elementary step CoH(PF$_{3}$)$_{4}$* + * → Co(PF$_{3}$)$_{4}$* + H* on Co(0001) | RPBE//rev-vdW-DF2 (remark: this method puts whole depositions too far uphill) | Δ$_{r}$E for separately adsorbed species: 0.84 eV
reaction chd* → cyclo[CH2CHCHCHCHCH]* + H* on Rh(111) precovered with 2.5 Me-amd per nm², 1.57 nm² cell, Me-amd: N,N'-dimethylacetamidinate, chd: 1,3-cyclohexadiene | RPBE//rev-vdW-DF2 (remark: the reactant is unbound in this method, so this means little) | reaction barrier measured from the adsorbed reactant: 0.43 eV
(111)-oriented bixbyite In$_{2}$O$_{3}$ with a bare surface, Mo atom (in F5Mo; bonded to 5 F, and to O of the surface) of reacted MoF6 (split into F5MoO (with O from the slab, on In) and F (on In)), surface coverage 0.56 nm⁻² | HSE06 ΔSCF on r2SCAN+rVV10 geometries (remark: its lab check passed, but had no case like this; its calibration, in a metal, may not carry over; other products may be lower; less sure, as electrons probably drifted into a level that the hole pulls down; functionals disagree widely; less sure for a transition metal in a compound) | Mo 3d5/2 binding energy (referenced to the vacuum level of the adsorbate-free surface, calibrated to one measured line): 240.21 eV
an O vacancy in amorphous In-Ga oxide (In:Ga = 3:1), mean over sites | DD-PBE0 + transition-state theory with r2SCAN prefactors (remark: a learned potential made the glass; not checked against measurements; only 10 of 32 sites gave a value; in r2SCAN it would probably ionise first at most sites; a larger cell would probably lower r2SCAN's barrier at most sites) | lg(k/s⁻¹) of lowest-barrier vacancy hopping at 100 °C in charge state 0: -12.3 | lg(k/s⁻¹) of lowest-barrier vacancy hopping at 250 °C in charge state 0: -4.7 | lg(k/s⁻¹) of lowest-barrier vacancy hopping at 400 °C in charge state 0: -0.6
initially bare MgO(100), then modified (O replaced by 2 F: 5.7 per nm²), recoil ejection of MgF from the surface, kick along the outward normal to the group MgF as a whole with ligands that it shared with its neighbours, which has 1 Mg-O, 3 Mg-F and 2 F-Mg bonds to the surface and whose Mg lies 0.16 Å below the highest atom, 1.41 nm² cell at 0 K | PBEsol on r2SCAN geometries (remark: not checked against measurements) | energy to remove a neutral MgF fragment to infinity without any relaxation: 9.50 eV
short-circuited TiN(111)/Al$_{0.67}$Sc$_{0.33}$N(0001)/TiN(111) capacitor with a wurtzite film and Ti-terminated electrodes, 8 cation planes thick, ordered alloy with zigzag chains of the rarer cation, rock-salt TiN strained to fit the film, abrupt single-domain model, polarized from bottom to top, with one added N atom in the layer of cation plane 2 from the bottom, one per 55 Å², neutral cell, planes counted from the interface that the polarization points away from | r2SCAN+rVV10 (remark: not checked against measurements; the electrode is strained by up to 5.6%) | g(E$_{F}$) for cation layer 7: 0.0064 per eV per cation | g(E$_{F}$) for cation layer 8: 0.023 per eV per cation
indium gallium oxide (amorphous, 1 In per 1 Ga), In atom (neighbours O at 2.11, 2.15, 2.17, 2.28 and 2.31 Å; H at 1.77 Å; nearest metal Ga at 3.04 Å; 1.77 Å from the defect) at interstitial H (charge -1; as H on metal; nearest metals In at 1.8 Å, In at 2.1 Å, Ga at 2.7 Å, In at 3.2 Å and Ga at 3.4 Å) | r²SCAN (remark: such values missed their lab check, which had only other elements; a learned potential made the glass; usually not the lowest form at this charge; includes a lasting rearrangement of the glass; the sign means little, as η is near 1) | ¹¹⁵In quadrupolar coupling constant C_Q: 260 MHz | electric-field-gradient (EFG) asymmetry η: 0.93
OH-terminated anatase TiO$_{2}$(001) with 4.7 terminal OH groups per nm², reaction OH* + HCOOH → O2CH* + H2O (surface group's replacement), surface cell area 1.28 nm² | HSE06-D3(BJ)//r2SCAN+rVV10 (remark: not checked against measurements) | adsorption energy before reaction (negative if bound): -0.88 eV | E$_{rxn}$ (separated products vs. separated reactants): 0.11 eV | reaction energy from separated reactants to adsorbed products, before desorption: -0.53 eV | E$_{des}$ (product): 0.64 eV
amorphous Ga2O3, O atom (bonded to 3 Ga; 3.29 Å from the defect) at an O vacancy (charge +2; the missing O was bonded to 3 Ga; nearest metals Ga at 2.1 Å, Ga at 2.1 Å, Ga at 2.2 Å, Ga at 3.1 Å and Ga at 3.1 Å) | LAK on r2SCAN geometries (remark: such values missed their lab check; a learned potential made the glass) | ¹⁷O quadrupole coupling constant (C_Q): 5.87 MHz
wurtzite BeO, interstitial H ($\mathrm{H_{i}}$), spin-polarized, total moment 0 μB at charge state +1 and 1 μB at charge state 0, not the lowest-energy structure but a metastable one at charge state +1 | HSE06 + one-dimensional multiphonon theory (remark: one charge is never the lowest (negative U); one vibration describes it poorly; from an extrapolated curve; near or past the s-wave limit, so it only shows fast capture; such values missed their lab check badly, and real capture can be far faster) | electron capture cross-section σ$_{n}$ at room temperature via direct multiphonon emission, defect charge q = +1 before capture: 3.6e-13 cm² | electron capture cross-section σ$_{n}$ at 150 K via direct multiphonon emission, defect charge q = +1 before capture: 7.2e-13 cm² | electron capture cross-section σ$_{n}$ at 450 K via direct multiphonon emission, defect charge q = +1 before capture: 2.4e-13 cm² | C$_{n}$ (300 K, direct multiphonon capture, defect charge q = +1 before capture): 5.6e-06 cm³/s | E$_{σ}$ for electron capture near 300 K, initial charge state q = +1: -0.03 eV
gas-phase ligand exchange MoH2Cp2 + Al(N(CH3)2)3 → MoH(N(CH3)2)Cp2 + AlH(N(CH3)2)2 | ωB97X-D3(BJ) | entropy of activation at 298 K and 1 bar (singlet pathway, from separated reactants): -205.2 J/(mol K) | zero-point energy correction to the activation enthalpy from separated reactants (singlet pathway): 0.8 kJ/mol
ZrSiO$_{4}$ (I4$_{1}$/amd), N-N pair (NO–NO), net charge 0 e | r²SCAN (remark: such values missed their lab check) | initial-state Si 2p core-level binding energy shift relative to the pristine crystal for an atom 2.1 Å from the defect center: -0.21 eV | initial-state Si 2p core-level binding energy shift relative to the pristine crystal for an atom 2.2 Å from the defect center: -0.28 eV | initial-state O 1s core-level binding energy shift relative to the pristine crystal for an atom 2.5 Å from the defect center: -0.33 eV | initial-state O 1s core-level binding energy shift relative to the pristine crystal for an atom 2.6 Å from the defect center: -0.23 eV | O 1s binding energy shift from the defect-free crystal in the initial-state approximation, for one atom 2.8 Å from the defect centre (lower value of 2 site types at this distance): -0.17 eV | initial-state ΔE$_{B}$(O 1s) w.r.t. perfect crystal (one atom at r = 2.8 Å from defect center, higher-valued of 2 site types at this r): -0.08 eV
non-crystalline Si$_{3}$N$_{4}$ with NH$_{2}$ and NH, rearranged, then with added HF at an areal density of 0.9 nm⁻², recoil ejection of SiF from the surface, outward momentum normal to the surface imparted to the entire SiF moiety, attached via 3 Si–N bonds with its Si lying 2.60 Å beneath the topmost atom, 1.16 nm² simulation cell, 0 K | RPBE on r2SCAN geometries (remark: not checked against measurements; a learned potential made the glass) | energy to remove a neutral SiF fragment to infinity without any relaxation: 11.56 eV
bare GaN(10-10), ordered monolayer of the phosphonic acid C2H7O3P (R-PO(OH)2 → RPO3H* + H*, R = ethyl, H* on a surface anion), 2.43 molecules per nm², 2 per cell | rev-vdW-DF2 (remark: not checked against measurements; protons moved, so the layer isn't quite the equation's product) | energy change per molecule on reaction of the gas with the uncoated surface (negative if energy is released): -5.20 eV | reaction energy per unit area relative to the uncoated surface and gas-phase molecules (negative = favorable): -12.7 eV/nm²
amorphous InGaZnO_x (In/Ga/Zn molar ratio 2/1/1), O atom (bonded to 3 In and 1 Ga; 2.54 Å from the defect) at an O vacancy with one H 2.6 Å away (charge -1; as H on metal; the missing O was bonded to 3 In; the metals nearest to the vacant site are In at 1.7 Å, In at 1.8 Å, In at 2.3 Å, In at 3.1 Å and Ga at 3.4 Å) | r²SCAN (remark: not checked against measurements; a learned potential made the glass; it may ionize in a larger cell; metals trap two of the electrons, and in HSE06 such forms are almost never as stable as charge +1; without the cell's charged background, about 0.2 eV higher per unit of positive charge; with the core hole its sign may differ) | initial-state contribution to the O 1s binding energy shift from the average over O atoms in the defect-free film: -0.28 eV | ΔE$_{B}$(O 1s, initial state) with respect to the same site in the defect-free cell: 0.04 eV
Al$_{2}$SbAs (P-4m2), Ge-for-As substitution (GeAs), chemically ordered alloy | r2SCAN+rVV10 | no. of unpaired e⁻ (charge 0): 1 | no. of unpaired e⁻ (charge -1): 0.0 | Ge local moment for q = 0 (PAW sphere): 0.06 Bohr magnetons